{"compound": "Ga-site W with added H close to the a-SiO2/a-InGaZnO4 interface", "system": "2.7 angstroms inside the InGaZnO4 (amorphous) from interface 1", "method": "DFT (r2SCAN)", "remark": "one site in one model; one charge is only metastable; the glass itself may hold the carrier; includes a wider rearrangement of the stack; the same calculation in HSE06 missed its lab check", "trap energy E_T − E_V for the +2/+1 transition, with respect to the a-InGaZnO4 valence band [eV]": 2.02}
{"compound": "extra O atom at an interstitial site near the amorphous Al2O3/amorphous InGaZnO4 interface", "system": "5.3 Å into the amorphous InGaZnO4 from interface 2, bonded to 1 Ga + 1 O + 1 Zn at charge +2, bonded to 1 Ga + 2 In at charge -2", "method": "hybrid DFT (HSE06)", "remark": "one site in one model; a metastable level; not converged with the cell's size; its depth differs with its charge; this method missed its lab check", "trap energy E_T − E_V for the -1/-2 transition, with respect to the a-InGaZnO4 valence band [eV]": 1.52, "trap level (-1/-2) below E_C of a-InGaZnO4 [eV]": 1.10, "trap energy E_T − E_V for the -1/-2 transition, with respect to the a-Al2O3 valence band [eV]": 1.45, "trap level (-1/-2) below E_C of a-Al2O3 [eV]": 3.99}